Relaxed structures from a DFT study of an O vacancy near the interface of amorphous La2O3 on amorphous SiO2

They can include metastable forms and reference structures, such as a clean host or a free molecule. Learned potentials proposed many of the starting structures, and made any amorphous part.

A periodic cell (La72O247Si70, charge +1, net moment 1 μB), relaxed in HSE06:
389
Lattice="11 11 0 -11 11 0 0 0 26.0342" pbc="T T T"
Si 1.335 3.864 0.07
La -6.123 10.42 0.111
La 4.883 10.419 0.098
Si 1.344 14.871 0.078
O -5.34 8.092 0.248
O 5.649 8.088 0.264
O 0.941 8.152 0.32
O 0.964 19.163 0.31
La -9.688 11.854 0.474
La 1.317 11.855 0.481
O -3.607 10.806 0.619
O 7.395 10.772 0.583
La -2.315 2.979 0.776
O 9.952 11.395 0.835
La -2.305 14.005 0.792
O 0.078 3.24 0.87
O 2.692 3.333 0.858
La -0.695 6.426 0.906
O -1.039 11.39 0.855
O 0.091 14.234 0.877
O 2.707 14.348 0.859
La -0.688 17.46 0.913
O -8.015 10.446 1.109
O 2.995 10.449 1.106
La 2.787 6.985 1.38
La 2.793 17.991 1.379
O -4.904 14.278 1.568
O 6.102 14.286 1.556
O -2.215 4.937 2.2
O -2.217 15.96 2.209
O -1.521 8.199 2.55
La -3.748 8.978 2.493
La 7.25 8.984 2.499
O -5.646 10.562 2.466
O 5.369 10.568 2.459
O 0.898 6.094 2.585
O 0.896 17.116 2.586
O -1.498 19.247 2.557
La -4.512 5.31 2.824
La -4.527 16.303 2.835
O 4.103 5.699 2.924
O -9.708 11.935 2.935
O 1.295 11.926 2.945
O -2.407 13.049 2.867
O 8.585 13.027 2.855
O 4.117 16.709 2.918
La 2.728 3.816 3.34
La -0.942 11.068 3.312
La 10.061 11.052 3.296
La 2.74 14.827 3.335
O -8.262 8.265 3.38
O 2.732 8.266 3.374
La -4.657 12.515 3.434
La 6.334 12.533 3.428
La -7.917 10.57 3.479
La 3.101 10.571 3.47
O -4.616 7.486 4.04
O 6.375 7.486 4.036
O -6.874 13.277 4.128
O 4.1 13.257 4.122
La -1.377 3.879 4.209
La 0.175 7.55 4.197
La -1.377 14.899 4.221
La 0.192 18.566 4.207
O -3.074 10.247 4.348
O 7.93 10.234 4.37
O -4.012 4.073 4.585
O -4.006 15.083 4.604
O 0.403 20.828 4.84
O 0.997 3.639 4.88
La -6.991 7.118 4.942
La 3.992 7.115 4.943
O 0.362 9.811 4.851
O 1.004 14.655 4.87
O -0.893 1.635 5.048
O -0.883 12.651 5.065
O 3.567 4.914 5.618
O -0.987 5.763 5.626
O 3.573 15.914 5.605
O -0.974 16.773 5.642
La 1.222 1.516 5.796
O -4.663 12.415 5.765
O 6.332 12.422 5.752
La 1.247 12.536 5.776
O -7.987 10.742 5.972
O 3.003 10.73 5.96
O 1.785 7.337 6.075
La 7.339 8.543 6.088
La -3.645 8.553 6.081
O 1.801 18.341 6.077
La -5.674 14.46 6.17
La 5.332 14.47 6.173
La -2.533 11.999 6.504
La 8.455 11.975 6.48
La 1.418 5.116 6.754
La 1.428 16.123 6.756
O -5.79 8.19 6.852
O 5.188 8.178 6.857
La 1.331 9.44 7.007
La 1.356 20.438 7.02
O -2.286 3.063 7.587
O -3.65 10.306 7.64
O 7.329 10.3 7.644
O -2.294 14.09 7.612
La -2.219 5.572 7.726
La -6.148 10.597 7.674
La 4.826 10.586 7.665
O -0.473 10.973 7.682
O 10.558 10.992 7.659
O 1.441 13.769 7.744
La -2.198 16.597 7.746
O 1.455 2.767 7.753
O -2.272 7.862 7.811
O -2.255 18.881 7.799
O -4.724 4.934 8.061
O -4.742 15.964 8.087
O -6.01 13.048 8.301
O 4.977 13.032 8.279
O -0.105 5.246 8.595
O -0.088 16.255 8.606
O -8.2 9.994 8.666
O 2.77 10.026 8.659
O 2.897 5.419 8.847
O 2.919 16.411 8.832
La -6.147 6.82 9.012
La 4.822 6.788 9.004
La -1.735 9.733 9.143
La 9.28 9.751 9.136
La -0.47 2.867 9.224
La -0.466 13.9 9.242
La 6.996 13.949 9.248
La -4.01 13.988 9.269
La -7.862 13.973 9.384
La 3.14 13.957 9.368
O -5.8 9.19 9.79
O 5.145 9.15 9.792
O 8.89 12.335 10.026
O -2.412 4.474 10.126
O -2.14 12.413 10.068
O -2.42 15.531 10.15
La 1.144 6.118 10.414
La 1.225 17.133 10.413
O 0.028 8.48 10.493
O 0.044 19.483 10.48
O 1.141 3.704 10.739
O 1.152 14.723 10.747
La -8.049 9.873 10.863
La 2.89 9.876 10.858
O -8.336 12.272 10.945
O 2.62 12.271 10.951
O 3.269 18.327 11.036
O -4.815 6.601 11.075
O 6.107 6.577 11.121
O 3.164 7.32 11.102
O 8.47 9.782 11.412
O -2.5 9.868 11.43
O 4.193 14.799 11.499
La 6.348 8.861 11.633
O 6.53 13.381 11.556
O -4.435 13.575 11.633
O -6.846 14.856 11.572
La -4.593 8.872 11.658
La -2.926 5.345 12.095
La -3.033 16.329 12.108
La 8.529 12.135 12.198
La -2.487 12.173 12.221
O -6.071 10.599 12.396
O 4.874 10.568 12.394
Si 5.405 14.174 12.393
Si -5.634 14.245 12.479
La 1.978 2.632 12.573
O -0.397 6.238 12.604
La -0.723 8.754 12.63
La 2.008 13.668 12.567
La -0.719 19.738 12.602
La 4.189 6.147 12.746
La 4.34 17.139 12.702
O -0.319 17.267 12.66
O 0.021 1.453 12.982
O -9.433 9.666 13.018
O 1.556 9.746 13.03
O -0.024 12.56 13.001
O 2.09 16.246 13.013
O 6.037 15.454 13.142
O -2.162 3.351 13.233
O 1.913 5.126 13.19
O -2.792 7.616 13.347
O -5.069 15.507 13.313
O -6.38 13.106 13.417
O 4.641 13.099 13.398
O -2.184 14.449 13.375
O -2.804 18.521 13.45
Si -6.233 11.496 13.7
Si 4.773 11.489 13.688
Si 0.715 16.655 13.73
Si 0.517 5.646 13.804
O -5.288 7.742 13.867
O 5.654 7.736 13.9
O -1.46 10.721 13.995
O 9.52 10.676 13.982
Si -0.386 0.771 14.405
O -7.64 11.16 14.433
Si -0.37 11.813 14.408
O 0.151 15.28 14.427
Si -8.936 10.169 14.454
Si 2.061 10.239 14.464
O 3.387 11.18 14.467
O -0.242 4.478 14.647
Si -3.842 7.757 14.58
Si 7.089 7.771 14.588
O -4.886 11.348 14.628
O 6.135 11.3 14.591
Si -1.535 3.472 14.702
Si -1.251 14.494 14.653
O 0.798 6.9 14.877
O 0.981 17.753 14.941
O -10.104 11.076 15.161
O 0.924 11.18 15.164
O -1.032 2.025 15.271
O 3.338 6.411 15.323
O -8.487 8.861 15.32
O -0.98 13.054 15.329
O 2.407 8.941 15.375
O -3.614 9.153 15.398
O 3.562 17.33 15.405
O 7.356 9.112 15.456
O -2.685 4.092 15.685
O -3.556 6.584 15.673
Si 2.073 7.42 15.72
Si 2.268 18.333 15.734
O -2.045 15.428 15.812
O -3.733 17.559 15.773
Si -4.268 10.527 15.892
Si 6.707 10.522 15.9
O 5.689 15.751 16.169
Si -3.718 5.138 16.353
Si 4.017 5.406 16.45
Si -3.019 16.405 16.513
Si 4.281 16.402 16.585
O -3.162 11.437 16.665
O 7.802 11.401 16.7
O 2.911 4.301 16.878
O -5.497 10.25 16.902
O 5.449 10.254 16.877
O 3.174 15.278 16.961
O 2.013 7.335 17.34
O 2.129 18.318 17.348
O 4.403 6.343 17.721
O 1.024 13.868 17.735
O 0.941 2.793 17.788
O 4.522 17.404 17.832
O -3.368 5.168 17.95
Si -2.673 12.178 18.002
Si 8.25 12.149 18.057
O -1.066 12.334 18.137
O -3.329 13.675 18.105
O -3.186 16.241 18.069
O -1.145 1.3 18.18
Si 2.319 3.518 18.173
O 7.554 13.601 18.192
Si 2.437 14.517 18.182
Si 3.304 7.396 18.342
Si 5.19 9.85 18.412
Si -5.8 9.898 18.44
Si 3.379 18.416 18.395
O -7.051 8.901 18.508
O 3.934 8.855 18.451
O 3.436 13.344 18.645
O -7.566 13.433 18.599
Si -0.281 2.512 18.813
Si -0.161 13.514 18.781
O -1.24 3.816 18.92
Si -2.856 3.949 18.886
O 6.536 9.128 19.006
O -1.134 14.812 18.984
Si -2.738 14.907 18.971
O -4.468 9.215 19.096
O -6.191 11.255 19.226
O 4.832 11.176 19.262
O -3.164 11.429 19.33
O 1.927 4.533 19.378
O 7.784 11.348 19.369
O 2.003 15.532 19.375
O 2.889 6.908 19.795
Si -7.244 12.343 19.754
Si 3.795 12.275 19.801
O 2.919 17.919 19.832
Si 7.584 9.893 19.994
Si -3.391 10 20.023
O 9.05 9.222 20.202
O -1.945 9.298 20.233
O -8.593 11.595 20.223
O 0.446 13.146 20.233
O 0.314 2.169 20.286
O 2.468 11.5 20.3
O -3.364 4.076 20.412
O -3.334 15.023 20.44
Si 2.491 5.527 20.52
Si 2.541 16.523 20.535
O 4.435 13.143 21.01
O -6.595 13.177 20.982
O 3.811 4.806 21.089
Si -9.9 12.003 21.103
Si 1.155 11.982 21.124
O 3.855 15.79 21.102
O 0.319 8.22 21.192
O 0.07 10.809 21.216
O 0.303 19.178 21.19
O 0.077 21.769 21.173
Si -0.742 9.429 21.334
Si -0.749 20.398 21.305
O 6.794 10.036 21.381
O -4.137 10.255 21.42
O 1.474 5.955 21.709
O 1.505 16.936 21.718
Si -6.614 14.527 21.864
Si 4.424 14.506 21.877
Si -3.524 3.83 21.994
Si -3.55 14.8 22.034
Si 1.331 7.501 22.239
O 2.855 8.105 22.225
Si 1.336 18.486 22.236
O 2.848 19.115 22.212
O -5.129 14.88 22.343
O 5.901 14.854 22.368
O -9.335 12.505 22.534
O -3.012 13.345 22.517
O 8.049 13.39 22.502
O 1.684 12.519 22.55
O -1.483 20.404 22.731
O -2.844 5.027 22.815
O -1.46 9.4 22.765
O -2.847 15.987 22.839
Si -4.699 10.111 22.895
Si 6.297 10.073 22.885
O -6.25 9.698 23.026
O 4.743 9.696 23.102
O -7.482 14.297 23.207
O 3.543 14.298 23.218
Si -7.138 8.394 23.421
Si 3.855 8.377 23.448
O 6.405 11.55 23.517
O 0.821 7.78 23.739
O -3.843 9.017 23.711
O -4.632 11.538 23.652
O 0.83 18.779 23.737
O -6.117 7.21 23.792
O 4.883 7.193 23.807
O 7.16 9.028 23.757
Si -8.53 13.16 23.787
Si 2.491 13.17 23.802
Si -3.463 12.651 23.928
Si 7.56 12.651 23.876
Si -2.257 19.703 23.936
Si -2.265 8.705 23.951
O -2.014 18.129 23.996
O -2.018 7.134 24.052
Si -2.713 5.682 24.287
Si -2.703 16.686 24.293
O -2.215 11.881 24.629
O 8.787 11.854 24.592
O 1.368 2.959 24.684
O 1.384 13.97 24.691
O -7.959 8.712 24.793
O 3.027 8.678 24.818
O -10.058 10.338 24.763
O 0.946 10.331 24.777
O -7.627 12.312 24.82
O 3.388 12.317 24.834
O -4.037 13.731 24.941
O 6.958 13.681 24.928
Si 1.339 19.827 24.938
O -4.168 5.962 24.979
Si 1.327 8.816 24.952
O -4.147 16.982 24.992
O -1.834 4.893 25.334
Si -5.514 6.831 25.277
Si 5.492 6.826 25.293
O -1.812 15.918 25.345
O -1.85 9.322 25.378
O 9.189 9.304 25.361
La 4.859 14.495 25.746
La -6.158 14.481 25.766
O 1.339 5.437 25.935
Si -2.179 10.83 25.917
Si 8.827 10.814 25.888
O 1.333 16.445 25.948
O 4.516 5.755 25.994
O 4.499 16.77 25.979

A periodic cell (La72O247Si70), relaxed in HSE06:
389
Lattice="11 11 0 -11 11 0 0 0 26.0342" pbc="T T T"
O 4.574 16.764 0.011
Si 1.35 3.867 0.068
La -6.102 10.432 0.102
La 4.889 10.434 0.098
Si 1.358 14.884 0.063
O -5.304 8.103 0.277
O 5.679 8.108 0.252
O 0.99 8.16 0.289
O 0.965 19.175 0.339
La -9.674 11.861 0.481
La 1.323 11.867 0.459
O -3.59 10.792 0.598
O 7.4 10.804 0.605
La -2.294 3.003 0.783
O 2.715 3.338 0.844
O -1.028 11.4 0.845
La -2.293 14.008 0.773
O 0.097 14.252 0.85
O 0.104 3.235 0.88
La -0.679 6.459 0.892
O 9.969 11.39 0.851
O 2.709 14.339 0.853
La -0.681 17.453 0.91
O -7.986 10.477 1.116
O 3 10.477 1.103
La 2.803 6.993 1.38
La 2.803 17.998 1.401
O -4.903 14.295 1.548
O 6.099 14.277 1.557
O -2.211 4.953 2.199
O -2.207 15.948 2.201
O -1.508 8.222 2.532
La -3.749 8.986 2.507
La 7.242 8.988 2.498
O -5.619 10.578 2.459
O 5.364 10.573 2.456
O -1.525 19.205 2.54
O 0.903 6.13 2.572
O 0.905 17.12 2.593
La -4.534 5.321 2.804
O -2.408 13.046 2.847
La -4.524 16.325 2.805
O 4.104 5.692 2.918
O 1.287 11.938 2.936
O 8.591 13.044 2.859
O 4.098 16.692 2.94
O -9.707 11.925 2.957
La 2.721 3.814 3.334
La -0.94 11.061 3.299
La 10.056 11.057 3.306
La 2.714 14.812 3.343
O -8.221 8.283 3.381
O 2.77 8.278 3.366
La 6.337 12.539 3.418
La -4.661 12.553 3.41
La -7.881 10.591 3.483
La 3.095 10.588 3.475
O -4.631 7.487 4.039
O 6.364 7.489 4.033
O -6.923 13.23 4.109
O 4.086 13.241 4.116
La -1.413 3.884 4.23
La 0.153 7.547 4.198
La -1.408 14.88 4.228
La 0.142 18.54 4.213
O -3.061 10.221 4.38
O 7.926 10.231 4.364
O -4.037 4.098 4.57
O -4.037 15.095 4.569
O 0.373 9.807 4.827
O 0.345 20.795 4.845
O 0.976 3.655 4.864
La 3.986 7.105 4.942
O 0.973 14.645 4.876
La -7.015 7.104 4.957
O -0.899 1.634 5.061
O -0.906 12.633 5.059
O 3.546 4.892 5.603
O -1.011 5.778 5.633
O 3.539 15.893 5.618
O -1.016 16.77 5.636
O -4.64 12.458 5.718
O 6.362 12.454 5.731
La 1.23 1.527 5.773
La 1.218 12.521 5.791
O -8.022 10.732 5.994
O 2.98 10.734 5.985
O 1.772 7.324 6.055
La -3.675 8.539 6.099
La 7.32 8.541 6.09
O 1.766 18.323 6.063
La -5.681 14.464 6.172
La 5.315 14.463 6.168
La -2.553 11.965 6.499
La 8.455 11.966 6.501
La 1.401 5.114 6.756
La 1.399 16.112 6.765
O -5.826 8.177 6.866
O 5.172 8.173 6.855
La 1.31 9.419 7.008
La 1.307 20.422 7.014
O -2.303 3.077 7.58
O 7.297 10.292 7.643
O -2.311 14.067 7.595
O 1.423 2.76 7.739
La -2.238 5.579 7.747
O -3.707 10.294 7.65
La -6.203 10.539 7.722
La 4.796 10.548 7.71
O -0.479 10.962 7.669
O 10.52 10.957 7.679
O 1.416 13.759 7.749
La -2.245 16.571 7.748
O -2.287 7.867 7.824
O -2.3 18.858 7.813
O -4.765 4.935 8.066
O -4.763 15.927 8.065
O -6.035 13.019 8.277
O 4.955 13.025 8.276
O -0.125 5.244 8.602
O -0.131 16.238 8.605
O -8.254 9.911 8.684
O 2.744 9.926 8.669
O 2.875 5.403 8.834
O 2.868 16.408 8.848
La -6.203 6.772 9.044
La 4.798 6.781 9.032
La -0.491 2.871 9.228
La -1.749 9.735 9.164
La 9.244 9.721 9.155
La -0.493 13.871 9.241
La 6.971 13.945 9.241
La -4.03 13.946 9.26
La -7.881 13.954 9.368
La 3.111 13.952 9.377
O -5.881 9.13 9.825
O 5.12 9.136 9.8
O -2.149 12.356 10.039
O 8.845 12.359 10.019
O -2.455 4.499 10.126
O -2.452 15.499 10.138
La 1.138 6.103 10.434
La 1.116 17.102 10.44
O 0.013 8.491 10.502
O -0.019 19.447 10.498
O 1.125 3.688 10.731
O 1.119 14.696 10.748
La -8.118 9.834 10.891
La 2.859 9.834 10.88
O -8.365 12.229 10.908
O 2.603 12.226 10.901
O -4.914 6.556 11.1
O 6.094 6.56 11.1
O 3.153 7.278 11.099
O 3.145 18.258 11.153
O -2.554 9.813 11.425
O 8.448 9.814 11.415
O -6.854 14.814 11.513
O 4.114 14.8 11.538
O 6.483 13.42 11.552
O -4.493 13.456 11.585
La -4.652 8.826 11.686
La 6.342 8.846 11.663
La -3.027 5.329 12.103
La -3.018 16.327 12.117
La -2.506 12.143 12.217
La 8.49 12.142 12.195
O -6.136 10.542 12.438
O 4.841 10.546 12.417
Si -5.654 14.192 12.425
Si 5.343 14.169 12.409
La 1.975 2.591 12.562
La -0.749 8.742 12.643
La 1.97 13.583 12.575
La -0.768 19.723 12.639
O -0.282 6.289 12.674
O -0.345 17.247 12.662
La 4.215 6.113 12.755
La 4.196 17.08 12.787
O -0.009 1.463 12.974
O -9.483 9.685 13.036
O -0.026 12.502 13.016
O 1.534 9.691 13.063
O -2.182 3.373 13.212
O 1.97 5.026 13.201
O 5.96 15.442 13.181
O -5.072 15.456 13.243
O -2.835 7.562 13.345
O -2.242 14.365 13.251
O 1.88 15.98 13.313
O -6.422 13.085 13.387
O 4.59 13.074 13.393
O -2.85 18.56 13.365
Si -6.281 11.482 13.715
Si 4.735 11.467 13.712
Si 0.61 5.61 13.844
O 5.644 7.758 13.831
O -5.334 7.663 13.868
Si 0.505 16.601 13.887
O -1.506 10.704 13.995
O 9.479 10.696 13.97
Si -0.426 0.786 14.397
O -7.701 11.192 14.446
Si -0.43 11.81 14.436
Si -8.986 10.187 14.472
Si 2.035 10.181 14.503
O 3.335 11.171 14.481
O -0.243 4.472 14.645
Si -3.888 7.724 14.577
Si 7.074 7.743 14.573
O 6.108 11.328 14.604
Si -1.554 3.497 14.683
O -4.947 11.354 14.657
Si -1.677 14.503 14.745
O -0.422 15.558 14.741
O 1.044 6.75 14.963
O 0.917 17.815 14.951
O -10.158 11.093 15.173
O 0.862 11.115 15.185
O -1.074 2.044 15.251
O -8.524 8.888 15.34
O -3.676 9.147 15.341
O -1.122 13.059 15.289
O 3.662 6.343 15.414
O 2.504 8.868 15.357
O 7.339 9.127 15.392
O 3.513 17.364 15.429
O -2.717 4.12 15.651
O -3.587 6.6 15.712
O -2.928 15.061 15.668
O -3.736 17.557 15.676
Si 2.332 7.314 15.753
Si 2.205 18.36 15.752
Si -4.311 10.508 15.896
Si 6.748 10.536 15.881
O 5.655 15.777 16.209
Si -3.741 5.144 16.369
Si -3.972 16.117 16.362
Si 4.516 5.413 16.561
O 7.893 11.407 16.632
Si 4.237 16.43 16.606
O -3.193 11.372 16.688
O -5.53 10.201 16.913
O 5.531 10.312 16.918
O 3.399 4.27 16.957
O 3.115 15.32 16.968
O 2.212 7.277 17.366
O 2.084 18.353 17.368
O 1.112 2.937 17.679
O 0.958 13.917 17.737
O 4.651 6.44 17.825
O 4.475 17.425 17.858
O -0.989 1.365 18.043
O -3.339 5.157 17.954
Si -2.715 12.13 18.027
Si 8.402 12.161 17.966
O -3.528 16.111 17.951
Si 2.54 3.555 18.137
O -1.111 12.343 18.109
O 7.68 13.598 18.142
O -3.46 13.556 18.189
Si 2.376 14.544 18.18
Si 3.475 7.414 18.384
Si 5.237 9.916 18.445
Si 3.329 18.437 18.415
O 3.985 8.922 18.479
Si -5.788 9.856 18.46
O -7.079 8.911 18.553
O -7.51 13.357 18.644
O 3.398 13.373 18.603
Si -0.122 2.581 18.682
Si -0.266 13.571 18.747
O -1.126 3.853 18.836
Si -2.75 3.943 18.853
O -1.279 14.84 18.867
Si -2.905 14.924 18.867
O -4.455 9.129 19.07
O 6.563 9.205 19.083
O 2.1 4.581 19.321
O -6.114 11.209 19.282
O 4.838 11.246 19.273
O 7.983 11.353 19.287
O -3.121 11.321 19.35
O 1.977 15.532 19.408
O 3.049 6.939 19.84
Si -7.178 12.291 19.803
Si 3.758 12.321 19.772
O 2.855 17.94 19.847
Si -3.378 9.896 20.016
Si 7.665 9.965 20.002
O 0.468 2.192 20.152
O -1.93 9.201 20.246
O 0.345 13.196 20.211
O 9.082 9.217 20.257
O -8.517 11.524 20.278
O 2.416 11.564 20.254
O -3.228 4.041 20.394
O -3.373 15.039 20.412
Si 2.608 5.548 20.509
Si 2.509 16.538 20.552
O -6.553 13.146 21.031
O 4.393 13.191 20.98
O 3.892 4.796 21.117
Si -9.85 12.026 21.06
Si 1.098 12.041 21.08
O 3.846 15.842 21.116
O 0.07 21.841 21.147
O 0.368 8.238 21.18
O 0.047 10.831 21.184
O 0.372 19.244 21.217
Si -0.718 9.423 21.322
Si -0.703 20.442 21.328
O -4.153 10.122 21.405
O 6.905 10.266 21.388
O 1.549 5.97 21.67
O 1.487 16.947 21.748
Si -6.565 14.509 21.894
Si 4.429 14.543 21.854
Si -3.483 3.824 21.968
Si -3.519 14.815 22
Si 1.387 7.511 22.211
O 2.898 8.14 22.201
O 5.931 14.871 22.281
Si 1.36 18.5 22.264
O 2.888 19.093 22.255
O -5.088 14.846 22.402
O -9.338 12.559 22.504
O 1.658 12.582 22.503
O -2.951 13.374 22.511
O 8.055 13.382 22.51
O -2.826 5.02 22.814
O -1.422 9.402 22.763
O -2.826 16.014 22.808
O -1.399 20.45 22.773
Si -4.669 10.079 22.9
Si 6.343 10.139 22.864
O 4.793 9.721 23.017
O -6.22 9.684 23.105
O -7.464 14.309 23.224
O 3.576 14.313 23.212
Si 3.902 8.421 23.413
Si -7.113 8.374 23.472
O -4.583 11.538 23.584
O 6.404 11.572 23.606
O 0.883 7.779 23.718
O -3.803 9.009 23.738
O 7.198 9.047 23.685
O -6.096 7.187 23.841
O 4.913 7.23 23.795
Si -8.528 13.171 23.777
Si 2.488 13.195 23.765
O 0.851 18.78 23.765
Si -3.427 12.653 23.898
Si 7.571 12.683 23.903
Si -2.227 19.728 23.928
O -1.966 7.128 24.035
Si -2.221 8.701 23.95
O -1.99 18.152 23.988
Si -2.673 5.682 24.281
Si -2.683 16.705 24.265
O -2.19 11.869 24.61
O 8.8 11.895 24.628
O 1.371 2.965 24.681
O 1.398 14.007 24.665
O -7.942 8.693 24.839
O 3.075 8.744 24.782
O -10.031 10.339 24.777
O 0.956 10.34 24.756
O -7.631 12.308 24.802
O 3.367 12.32 24.796
Si 1.369 8.833 24.922
O -4.022 13.698 24.941
O 6.978 13.744 24.929
O -4.11 5.988 24.998
O -4.128 17 24.97
Si 1.354 19.827 24.965
O -1.787 4.895 25.324
Si -5.464 6.832 25.319
Si 5.517 6.848 25.277
O -1.803 15.929 25.323
O -1.805 9.314 25.379
O 9.169 9.323 25.37
La -6.14 14.498 25.731
La 4.857 14.487 25.751
O 1.35 5.441 25.939
Si -2.159 10.825 25.903
Si 8.83 10.833 25.907
O 4.54 5.778 25.98
O 1.367 16.46 25.951
